Simulation summary

When *NH3 → *NH2 + *H on NH*-precovered Ir(111), 7.8 NH* nm⁻² (slab cell with a surface area of 1.03 nm²) is calculated with rev-vdW-DF2 (remark: this method missed its lab check on clean surfaces' barriers), the forward activation barrier from the adsorbed reactant is 1.21 eV, the reverse activation energy relative to the separately adsorbed products is 0.87 eV, the apparent activation energy relative to the gas-phase reactant is 0.55 eV and the difference in gas-referenced transition-state energy between the covered and clean surfaces (covered − clean) is 0.54 eV. We ran rev-vdW-DF2 on the reaction Cu(hfac)2* → Cu(hfac)* + hfac* on Al-terminated θ-CuAl2(001) precovered with 2.7 CH3 per nm² (1.83 nm² cell, hfac: hexafluoroacetylacetonate) (remark: this method missed its lab check on clean surfaces' barriers; the surface itself rearranges; it may split as it lands; the saddle has no imaginary mode on a rigid slab) and found that its forward activation barrier from the adsorbed reactant is 0.09 eV. When SiH3Cl* ⟶ SiH2Cl* + H* at the Si-terminated (011) facet of IrSi (lattice constants b < a < c) is calculated with optB88-vdW//rev-vdW-DF2 (remark: the same calculation in rev-vdW-DF2 missed its lab check), the forward activation barrier from the adsorbed reactant is 0.05 eV and the apparent activation energy relative to the gas-phase reactant is -0.38 eV. We ran r2SCAN+rVV10//rev-vdW-DF2 on the reaction CH3CH* → CH2CH* + H* on Mo/N-terminated β-Mo2N(001) (remark: the same calculation in rev-vdW-DF2 missed its lab check) and found that its forward activation barrier from the adsorbed reactant is 0.43 eV. When the reaction cyclo[CH(SiI2)CHCHCHCH]* → cyclo[CH(SiI)CHCHCHCH]* + I* on Si-terminated NiSi2(111) is calculated with r2SCAN+rVV10//rev-vdW-DF2 (remark: the same calculation in rev-vdW-DF2 missed its lab check), the forward activation barrier from the adsorbed reactant is 0.57 eV. We ran RPBE//rev-vdW-DF2 on H atom transfer from adsorbed CH3C(CH2)OH to the Al-terminated RuAl(100) surface, leaving CH3C(CH)OH* and found that its forward activation barrier from the adsorbed reactant is 1.44 eV and its apparent activation energy relative to the gas-phase reactant is 0.91 eV. When the reaction CH3CHI* → CH2CHI* + H* on Ru(0001) is calculated with optB88-vdW//rev-vdW-DF2 (remark: the same calculation in rev-vdW-DF2 missed its lab check; a reactant or product has no intact minimum; further bonds break past the saddle; the top lies below the separated reactants or products), the forward activation barrier from the adsorbed reactant is -0.06 eV. When the Ru(PF3)3* → Ru(PF3)2* + PF3* step on ruthenium/silicon-terminated CsCl-type RuSi(110) is calculated with optB88-vdW//rev-vdW-DF2 (remark: the same calculation in rev-vdW-DF2 missed its lab check), the forward activation barrier from the adsorbed reactant is 0.87 eV. When (CH3)3CNH(ads) → (CH3)3CN(ads) + H(ads) on ε-TaN(10-11) (N termination) is calculated with RPBE//rev-vdW-DF2, the forward activation barrier from the adsorbed reactant is 0.89 eV. When the reaction Ni(Me-amd)2* → Ni(Me-amd)* + Me-amd* on Al/Ni-terminated NiAl(110) (Me-amd: N,N'-dimethylacetamidinate) is calculated with optB88-vdW//rev-vdW-DF2 (remark: the same calculation in rev-vdW-DF2 missed its lab check; the saddle has no imaginary mode on a rigid slab), the forward activation barrier from the adsorbed reactant is 0.39 eV and the apparent activation energy relative to the gas-phase reactant is -3.12 eV. When the surface reaction cyclo[C(CH3)(O)CHCHCHCH](a) → CH3C(O)CHCHCHCH(a) on the Rh(211) facet is calculated with optB88-vdW//rev-vdW-DF2 (remark: the same calculation in rev-vdW-DF2 missed its lab check), the forward activation barrier from the adsorbed reactant is 0.85 eV. When the reaction Ta(C2H5)I4* → Ta(C2H4)I4* + H* on Al-terminated Al3Ta(110) is calculated with optB88-vdW//rev-vdW-DF2 (remark: the same calculation in rev-vdW-DF2 missed its lab check), the forward activation barrier from the adsorbed reactant is 1.44 eV. We ran rev-vdW-DF2 on scission of SiFI* into SiF* and I* on Si-terminated MnP-type RhSi(011) (cell axes ordered b < a < c) (remark: this method missed its lab check) and found that its forward activation barrier from the adsorbed reactant is 0.38 eV. When cyclo[CCHCHCHCHCH]* → cyclo[CCCHCHCHCH]* + H* on Mo(321) is calculated with rev-vdW-DF2 (remark: this method missed its lab check), the forward activation barrier from the adsorbed reactant is 0.51 eV. We ran optB88-vdW//rev-vdW-DF2 on the bond-breaking step that turns adsorbed AlClI into adsorbed AlI plus chlorine adatom on Al/Co-terminated CoAl(110) (remark: the same calculation in rev-vdW-DF2 missed its lab check; a bond is so stretched that an adsorbate may be little more than its pieces; the barrier may be far too high, as the path may not begin at the reactant's lowest pose) and found that its forward activation barrier from the adsorbed reactant is 0.94 eV. We ran optB88-vdW//rev-vdW-DF2 on the bond scission of adsorbed SiHCH3 that gives CH3* and SiH* on Si-terminated MoSi2(112) with the tetragonal crystal structure (remark: the same calculation in rev-vdW-DF2 missed its lab check) and found that its forward activation barrier from the adsorbed reactant is 1.16 eV.